Computed values

Task: estimate the r2SCAN molecular dynamics result for the Ge PKA in Ge [Fd3̄m] (bonded to 4 Ge, 144-atom cell at 0 K, kicked about 3° off [111], 3° from pointing at a bonded neighbour, on a line that passes 0.1 Å from the Ge atom 2.5 Å ahead, one trajectory after a recoil of 11.9 eV).
Answer: number of vacant Ge sites left 1, number of atoms left out of place (interstitial, shifted or on another element's site) 1, number of atoms that took a like atom's site 0.00 and final distance of the struck atom from its site 0.4 Å

Q: What does r2SCAN molecular dynamics give for the Si PKA in SiGe [F4̄3m] (bonded to 4 Ge, 144-atom cell at 0 K, kicked along [-1 1 0.2], 43° from pointing at a bonded neighbour, on a line that passes 0.5 Å from the Si atom 3.9 Å ahead, one trajectory after a recoil of 11.9 eV)?
A: The number of vacant Ge sites left is 0.00, the number of vacant Si sites left is 1, the number of atoms left out of place (interstitial, shifted or on another element's site) is 1, the number of atoms that took a like atom's site is 0.00 and the final distance of the struck atom from its site is 4.7 Å.